At the r2SCAN+rVV10 level, orthorhombic indium orthoarsenate in Pbcn shows a computed Eg^dir of 2.48 eV. According to r2SCAN+rVV10, Zn4Re2Te5O26 in R-3 has a computed Eg^dir of 0.88 eV.